DFT results

C14H18Cl2N6O6Pd [P-1] was studied in r2SCAN+rVV10, where its electrons per atom (filled shells, N 2p) equals 3.1, its band centre from the valence band top (filled shells, N 2p) equals -5.42 eV, its electrons per atom (filled shells, H 1s) equals 0.7, its band centre from the valence band top (filled shells, H 1s) equals -6.03 eV, its electrons per atom (filled shells, Cl 3p) equals 5.5 and its band centre from the valence band top (filled shells, Cl 3p) equals -1.75 eV.
SnAu4Mn [#123] was studied in r²SCAN, where its electrons per atom (filled shells, Mn 3d) equals 5.4, its band centre from the Fermi level (filled shells, Mn 3d) equals -3.50 eV, its electrons per atom (filled shells, Au 5d) equals 9.7, its band centre from the Fermi level (filled shells, Au 5d) equals -4.73 eV, its electrons per atom (filled shells, Sn 5s) equals 1.7 and its band centre from the Fermi level (filled shells, Sn 5s) equals -6.97 eV.
Sr5P3O13H [#173] was studied in r²SCAN, where its electrons per atom (filled shells, H 1s) equals 0.3, its band centre from the valence band top (filled shells, H 1s) equals -4.45 eV, its electrons per atom (filled shells, P 3p) equals 1.0, its band centre from the valence band top (filled shells, P 3p) equals -4.48 eV, its electrons per atom (filled shells, O 2p) equals 5.1 and its band centre from the valence band top (filled shells, O 2p) equals -2.11 eV.
Ag4Br3Cl2 [#15] was studied in r2SCAN+rVV10, where its electrons per atom (filled shells, Ag 4d) equals 9.8, its band centre from the Fermi level (filled shells, Ag 4d) equals -2.69 eV, its electrons per atom (filled shells, Br 4p) equals 5.5, its band centre from the Fermi level (filled shells, Br 4p) equals -2.86 eV, its electrons per atom (filled shells, Cl 3p) equals 5.6 and its band centre from the Fermi level (filled shells, Cl 3p) equals -2.80 eV.
Within r2SCAN+rVV10, MoW2Se2S4 [#156] is found to have an electrons per atom (filled shells, W 5d) of 4.9, a band centre from the valence band top (filled shells, W 5d) of -3.94 eV, an electrons per atom (filled shells, Mo 4d) of 5.3, a band centre from the valence band top (filled shells, Mo 4d) of -2.87 eV, an electrons per atom (filled shells, Se 4p) of 4.2 and a band centre from the valence band top (filled shells, Se 4p) of -3.39 eV.
Y5Pt2Ag [I4/mcm] was studied in r²SCAN, where its electrons per atom (filled shells, Y 4d) equals 2.0, its band centre from the Fermi level (filled shells, Y 4d) equals -2.00 eV, its electrons per atom (filled shells, Pt 5d) equals 8.9, its band centre from the Fermi level (filled shells, Pt 5d) equals -3.82 eV, its electrons per atom (filled shells, Ag 4d) equals 9.7 and its band centre from the Fermi level (filled shells, Ag 4d) equals -5.07 eV.
Within r²SCAN, Rh3Ba5N3 [#189] is found to have an electrons per atom (filled shells, Ba 5p) of 6.0, a band centre from the Fermi level (filled shells, Ba 5p) of -14.16 eV, an electrons per atom (filled shells, Rh 4d) of 8.1, a band centre from the Fermi level (filled shells, Rh 4d) of -2.71 eV, an electrons per atom (filled shells, N 2p) of 4.3 and a band centre from the Fermi level (filled shells, N 2p) of -4.27 eV.
Within r²SCAN, YTeO4F [#12] is found to have an electrons per atom (filled shells, O 2p) of 4.9, a band centre from the valence band top (filled shells, O 2p) of -1.54 eV, an electrons per atom (filled shells, F 2p) of 5.6 and a band centre from the valence band top (filled shells, F 2p) of -1.71 eV.
CaScSn6 [P4/mmm] was studied in r²SCAN, where its electrons per atom (filled shells, Sc 3d) equals 1.9, its band centre from the Fermi level (filled shells, Sc 3d) equals -2.05 eV, its electrons per atom (filled shells, Sn 5s) equals 1.6, its band centre from the Fermi level (filled shells, Sn 5s) equals -7.07 eV, its electrons per atom (filled shells, Sn 5p) equals 2.7 and its band centre from the Fermi level (filled shells, Sn 5p) equals -3.30 eV.
Within r²SCAN, RhPdTe [#62] is found to have an electrons per atom (filled shells, Pd 4d) of 9.3, a band centre from the Fermi level (filled shells, Pd 4d) of -2.73 eV, an electrons per atom (filled shells, Rh 4d) of 8.4, a band centre from the Fermi level (filled shells, Rh 4d) of -2.67 eV, an electrons per atom (filled shells, Te 5s) of 1.7 and a band centre from the Fermi level (filled shells, Te 5s) of -12.91 eV.
YPtBi [F-43m] was studied in r2SCAN+rVV10, where its electrons per atom (filled shells, Bi 6p) equals 3.6 and its band centre from the Fermi level (filled shells, Bi 6p) equals -3.46 eV.
Within r2SCAN+rVV10, C3H7N5O6 [P-1] is found to have an electrons per atom (filled shells, N 2p) of 3.3 and a band centre from the valence band top (filled shells, N 2p) of -5.90 eV.
NiRhAsO6 [P-31c] was studied in r2SCAN+U, where its electrons per atom (filled shells, As 4p) equals 1.1, its band centre from the Fermi level (filled shells, As 4p) equals -6.48 eV, its electrons per atom (filled shells, O 2p) equals 4.9 and its band centre from the Fermi level (filled shells, O 2p) equals -3.86 eV.
IrZr6N4 [#63] was studied in r²SCAN, where its electrons per atom (filled shells, Zr 4d) equals 2.7, its band centre from the Fermi level (filled shells, Zr 4d) equals -3.32 eV, its electrons per atom (filled shells, Ir 5d) equals 7.9, its band centre from the Fermi level (filled shells, Ir 5d) equals -3.36 eV, its electrons per atom (filled shells, N 2p) equals 4.1 and its band centre from the Fermi level (filled shells, N 2p) equals -5.13 eV.
Within r2SCAN+rVV10, Cs2SrCu2I6 [C2/m] is found to have an electrons per atom (filled shells, Cs 5p) of 6.0, a band centre from the valence band top (filled shells, Cs 5p) of -8.28 eV, an electrons per atom (filled shells, Cu 3d) of 9.9, a band centre from the valence band top (filled shells, Cu 3d) of -1.11 eV, an electrons per atom (filled shells, I 5p) of 5.6 and a band centre from the valence band top (filled shells, I 5p) of -2.27 eV.
Ti7Zr5O24 [#7] was studied in r²SCAN, where its electrons per atom (filled shells, Zr 4d) equals 1.7, its band centre from the valence band top (filled shells, Zr 4d) equals -3.12 eV, its electrons per atom (filled shells, Ti 3d) equals 1.9, its band centre from the valence band top (filled shells, Ti 3d) equals -3.00 eV, its electrons per atom (filled shells, O 2p) equals 4.9 and its band centre from the valence band top (filled shells, O 2p) equals -2.17 eV.